Computed values

compound & space group & functional & result \\
\hline
MgGa2TeS6 & C2/c & r2SCAN & magnesium electric field gradient (V_zz) -0.80 ×10²¹ V/m²; magnesium electric field gradient (EFG) asymmetry parameter 0.25; magnitude of e²qQ/h at the Mg site 3.83 MHz; frequency of the uppermost Mg NQR line 1.14 MHz; gallium electric field gradient (V_zz) 5.63 ×10²¹ V/m²; gallium electric field gradient (EFG) asymmetry parameter 0.32 \\
ZrKFr₂OF₅ & I4mm, tetragonal & r2SCAN & francium electric field gradient (V_zz) -9.60 ×10²¹ V/m²; francium electric field gradient (EFG) asymmetry parameter 1; potassium electric field gradient (V_zz) -1.11 ×10²¹ V/m²; potassium electric field gradient (EFG) asymmetry parameter 0.00; magnitude of e²qQ/h at the K site 1.62 MHz; frequency of the uppermost K NQR line 0.812 MHz \\
TlBi2GaO6 & R3 & r2SCAN & thallium electric field gradient (V_zz) 23.2 ×10²¹ V/m²; thallium electric field gradient (EFG) asymmetry parameter 0.00; gallium electric field gradient (V_zz) 3.18 ×10²¹ V/m²; gallium electric field gradient (EFG) asymmetry parameter 0.00; magnitude of e²qQ/h at the Ga site 13.1 MHz; frequency of the uppermost Ga NQR line 6.56 MHz \\
V₃Fe₂P₆O₂₄Te & P1, triclinic & r²SCAN+U & tellurium electric field gradient (V_zz) -7.08 ×10²¹ V/m²; tellurium electric field gradient (EFG) asymmetry parameter 0.28 \\
ZrHf & P6̄m2, hexagonal & r2SCAN & hafnium electric field gradient (V_zz) 11.3 ×10²¹ V/m²; hafnium electric field gradient (EFG) asymmetry parameter 0.00; magnitude of e²qQ/h at the Hf site 918 MHz; frequency of the uppermost Hf NQR line 197 MHz; zirconium electric field gradient (V_zz) 3.58 ×10²¹ V/m²; zirconium electric field gradient (EFG) asymmetry parameter 0.00 \\
Na2RaCoV2O8 & P-3 & r²SCAN+U & sodium electric field gradient (V_zz) 0.59 ×10²¹ V/m²; sodium electric field gradient (EFG) asymmetry parameter 0.11; magnitude of e²qQ/h at the Na site 1.47 MHz; frequency of the uppermost Na NQR line 0.739 MHz; radium electric field gradient (V_zz) -32.2 ×10²¹ V/m²; radium electric field gradient (EFG) asymmetry parameter 0.00 \\
MnYSr₂O₅ & Cmc2₁, orthorhombic & r²SCAN+U & yttrium electric field gradient (V_zz) 8.80 ×10²¹ V/m²; yttrium electric field gradient (EFG) asymmetry parameter 0.08; manganese electric field gradient (V_zz) 8.45 ×10²¹ V/m²; manganese electric field gradient (EFG) asymmetry parameter 0.06; magnitude of e²qQ/h at the Mn site 67.5 MHz; frequency of the uppermost Mn NQR line 20.2 MHz \\
orthorhombic copper germanium selenide & - & r2SCAN & copper electric field gradient (V_zz) 1.43 ×10²¹ V/m²; copper electric field gradient (EFG) asymmetry parameter 0.00; magnitude of e²qQ/h at the Cu site 7.63 MHz; frequency of the uppermost Cu NQR line 3.82 MHz; germanium electric field gradient (V_zz) -6.41 ×10²¹ V/m²; germanium electric field gradient (EFG) asymmetry parameter 0.70 \\
AlCoFeB₂ & Amm2, orthorhombic & r2SCAN & iron electric field gradient (V_zz) -0.85 ×10²¹ V/m²; iron electric field gradient (EFG) asymmetry parameter 0.68; cobalt electric field gradient (V_zz) 7.92 ×10²¹ V/m²; cobalt electric field gradient (EFG) asymmetry parameter 0.72; magnitude of e²qQ/h at the Co site 80.4 MHz; frequency of the uppermost Co NQR line 16.3 MHz \\
CoNbGe & Pnma, orthorhombic & r2SCAN & niobium electric field gradient (V_zz) -4.84 ×10²¹ V/m²; niobium electric field gradient (EFG) asymmetry parameter 0.69; magnitude of e²qQ/h at the Nb site 37.5 MHz; frequency of the uppermost Nb NQR line 6.00 MHz; cobalt electric field gradient (V_zz) 1.76 ×10²¹ V/m²; cobalt electric field gradient (EFG) asymmetry parameter 0.49 \\
NaBa2AcTe4 & P2/m & r²SCAN+rVV10 & sodium electric field gradient (V_zz) 0.096 ×10²¹ V/m²; sodium electric field gradient (EFG) asymmetry parameter 0.30; magnitude of e²qQ/h at the Na site 0.242 MHz; frequency of the uppermost Na NQR line 0.123 MHz; actinium electric field gradient (V_zz) -10.0 ×10²¹ V/m²; actinium electric field gradient (EFG) asymmetry parameter 0.42 \\
CoMnGe & P6̄2m, hexagonal & r2SCAN & manganese electric field gradient (V_zz) -1.34 ×10²¹ V/m²; manganese electric field gradient (EFG) asymmetry parameter 0.86; magnitude of e²qQ/h at the Mn site 10.7 MHz; frequency of the uppermost Mn NQR line 2.88 MHz; germanium electric field gradient (V_zz) 10.4 ×10²¹ V/m²; germanium electric field gradient (EFG) asymmetry parameter 0.10 \\
OsAcCaO₆ & P312, trigonal & r2SCAN & calcium electric field gradient (V_zz) 2.17 ×10²¹ V/m²; calcium electric field gradient (EFG) asymmetry parameter 0.00; magnitude of e²qQ/h at the Ca site 2.14 MHz; frequency of the uppermost Ca NQR line 0.459 MHz; actinium electric field gradient (V_zz) -9.85 ×10²¹ V/m²; actinium electric field gradient (EFG) asymmetry parameter 0.00 \\
CdNaSb & Pnma, orthorhombic & r²SCAN+rVV10 & antimony electric field gradient (V_zz) -10.2 ×10²¹ V/m²; antimony electric field gradient (EFG) asymmetry parameter 0.67; magnitude of e²qQ/h at the Sb site 134 MHz; frequency of the uppermost Sb NQR line 37.5 MHz \\
GaZn₂Ag₂ & P4/mbm, tetragonal & r2SCAN & silver electric field gradient (V_zz) 5.23 ×10²¹ V/m²; silver electric field gradient (EFG) asymmetry parameter 0.20; zinc electric field gradient (V_zz) 5.56 ×10²¹ V/m²; zinc electric field gradient (EFG) asymmetry parameter 0.24; magnitude of e²qQ/h at the Zn site 16.4 MHz; frequency of the uppermost Zn NQR line 4.87 MHz \\
Rb3La3ZrSe8 & R-3m & r²SCAN+rVV10 & rubidium electric field gradient (V_zz) -4.57 ×10²¹ V/m²; rubidium electric field gradient (EFG) asymmetry parameter 0.07; magnitude of e²qQ/h at the Rb site 14.8 MHz; frequency of the uppermost Rb NQR line 7.39 MHz; lanthanum electric field gradient (V_zz) 6.47 ×10²¹ V/m²; lanthanum electric field gradient (EFG) asymmetry parameter 0.10 \\
PdMoTa₆ & I4/mmm, tetragonal & r2SCAN & molybdenum electric field gradient (V_zz) -16.2 ×10²¹ V/m²; molybdenum electric field gradient (EFG) asymmetry parameter 0.00; magnitude of e²qQ/h at the Mo site 8.63 MHz; frequency of the uppermost Mo NQR line 2.59 MHz; palladium electric field gradient (V_zz) -2.18 ×10²¹ V/m²; palladium electric field gradient (EFG) asymmetry parameter 0.00 \\
Hf2Ni9Al & P4/mmm & r2SCAN & hafnium electric field gradient (V_zz) 1.10 ×10²¹ V/m²; hafnium electric field gradient (EFG) asymmetry parameter 0.00; magnitude of e²qQ/h at the Hf site 90.0 MHz; frequency of the uppermost Hf NQR line 19.3 MHz; aluminum electric field gradient (V_zz) -0.17 ×10²¹ V/m²; aluminum electric field gradient (EFG) asymmetry parameter 0.00 \\
Al₃AgCa₃Ge₂ & P6̄2m, hexagonal & r2SCAN & aluminum electric field gradient (V_zz) -1.37 ×10²¹ V/m²; aluminum electric field gradient (EFG) asymmetry parameter 0.26; magnitude of e²qQ/h at the Al site 4.84 MHz; frequency of the uppermost Al NQR line 1.43 MHz; germanium electric field gradient (V_zz) -12.8 ×10²¹ V/m²; germanium electric field gradient (EFG) asymmetry parameter 0.00 \\
SnSc₄C₂As & P6̄m2, hexagonal & r2SCAN & tin electric field gradient (V_zz) -38.8 ×10²¹ V/m²; tin electric field gradient (EFG) asymmetry parameter 0.00; carbon electric field gradient (V_zz) 0.33 ×10²¹ V/m²; carbon electric field gradient (EFG) asymmetry parameter 0.00; arsenic electric field gradient (V_zz) -19.1 ×10²¹ V/m²; arsenic electric field gradient (EFG) asymmetry parameter 0.00 \\
(C4H10O2N)Cl·H2O & P1 & r²SCAN+rVV10 & nitrogen electric field gradient (V_zz) 2.38 ×10²¹ V/m²; nitrogen electric field gradient (EFG) asymmetry parameter 0.39; magnitude of e²qQ/h at the N site 1.18 MHz; frequency of the uppermost N NQR line 0.998 MHz; chlorine electric field gradient (V_zz) -2.77 ×10²¹ V/m²; chlorine electric field gradient (EFG) asymmetry parameter 0.62 \\
RhMgGe & I4/mmm, tetragonal & r2SCAN & germanium electric field gradient (V_zz) -4.24 ×10²¹ V/m²; germanium electric field gradient (EFG) asymmetry parameter 0.00; magnitude of e²qQ/h at the Ge site 20.1 MHz; frequency of the uppermost Ge NQR line 3.35 MHz \\
NbFrS₄ & C2/c, monoclinic & r²SCAN+rVV10 & francium electric field gradient (V_zz) -9.00 ×10²¹ V/m²; francium electric field gradient (EFG) asymmetry parameter 0.68; niobium electric field gradient (V_zz) -3.64 ×10²¹ V/m²; niobium electric field gradient (EFG) asymmetry parameter 0.65; magnitude of e²qQ/h at the Nb site 28.1 MHz; frequency of the uppermost Nb NQR line 4.53 MHz \\
NaCaGdF6 & P3 & r2SCAN & sodium electric field gradient (V_zz) 1.45 ×10²¹ V/m²; sodium electric field gradient (EFG) asymmetry parameter 0.00; magnitude of e²qQ/h at the Na site 3.65 MHz; frequency of the uppermost Na NQR line 1.83 MHz; calcium electric field gradient (V_zz) -0.43 ×10²¹ V/m²; calcium electric field gradient (EFG) asymmetry parameter 0.00 \\
Bi₄Pd₃Ce₃ & I4̄3d, cubic & r²SCAN+rVV10 & palladium electric field gradient (V_zz) -2.74 ×10²¹ V/m²; palladium electric field gradient (EFG) asymmetry parameter 0.22; magnitude of e²qQ/h at the Pd site 43.7 MHz; frequency of the uppermost Pd NQR line 13.0 MHz; bismuth electric field gradient (V_zz) -30.0 ×10²¹ V/m²; bismuth electric field gradient (EFG) asymmetry parameter 0.06 \\
C₁₀H₁₀Br₄Cl₂N₂O₂U & P1̄, triclinic & r²SCAN+rVV10 & nitrogen electric field gradient (V_zz) 1.78 ×10²¹ V/m²; nitrogen electric field gradient (EFG) asymmetry parameter 0.88; magnitude of e²qQ/h at the N site 0.881 MHz; frequency of the uppermost N NQR line 0.854 MHz; uranium electric field gradient (V_zz) 65.6 ×10²¹ V/m²; uranium electric field gradient (EFG) asymmetry parameter 0.12 \\
Zn₄RuTi & F4̄3m, cubic & r2SCAN & titanium electric field gradient (V_zz) 0.00 ×10²¹ V/m²; ruthenium electric field gradient (V_zz) 0.00 ×10²¹ V/m²; zinc electric field gradient (V_zz) -1.60 ×10²¹ V/m²; zinc electric field gradient (EFG) asymmetry parameter 0.00; magnitude of e²qQ/h at the Zn site 4.71 MHz; frequency of the uppermost Zn NQR line 1.41 MHz \\
SrAgScTe3 & Cmcm & r²SCAN+rVV10 & silver electric field gradient (V_zz) 2.05 ×10²¹ V/m²; silver electric field gradient (EFG) asymmetry parameter 0.30; strontium electric field gradient (V_zz) -1.60 ×10²¹ V/m²; strontium electric field gradient (EFG) asymmetry parameter 0.34; magnitude of e²qQ/h at the Sr site 11.8 MHz; frequency of the uppermost Sr NQR line 1.94 MHz \\
CuRu₅Ta₂B₂ & P4/mbm, tetragonal & r2SCAN & tantalum electric field gradient (V_zz) 10.5 ×10²¹ V/m²; tantalum electric field gradient (EFG) asymmetry parameter 0.33; magnitude of e²qQ/h at the Ta site 806 MHz; frequency of the uppermost Ta NQR line 171 MHz; copper electric field gradient (V_zz) 0.40 ×10²¹ V/m²; copper electric field gradient (EFG) asymmetry parameter 0.00 \\
MnFeAlB2 & Amm2 & r2SCAN & aluminum electric field gradient (V_zz) -0.90 ×10²¹ V/m²; aluminum electric field gradient (EFG) asymmetry parameter 0.03; magnitude of e²qQ/h at the Al site 3.20 MHz; frequency of the uppermost Al NQR line 0.961 MHz \\
SnMnSr & P4/nmm, tetragonal & r2SCAN & strontium electric field gradient (V_zz) 1.51 ×10²¹ V/m²; strontium electric field gradient (EFG) asymmetry parameter 0.00; magnitude of e²qQ/h at the Sr site 11.2 MHz; frequency of the uppermost Sr NQR line 1.86 MHz; manganese electric field gradient (V_zz) 0.59 ×10²¹ V/m²; manganese electric field gradient (EFG) asymmetry parameter 0.00 \\
SnNbScC & P6₃mc, hexagonal & r2SCAN & scandium electric field gradient (V_zz) 1.86 ×10²¹ V/m²; scandium electric field gradient (EFG) asymmetry parameter 0.00; magnitude of e²qQ/h at the Sc site 9.89 MHz; frequency of the uppermost Sc NQR line 2.12 MHz; niobium electric field gradient (V_zz) 1.26 ×10²¹ V/m²; niobium electric field gradient (EFG) asymmetry parameter 0.00 \\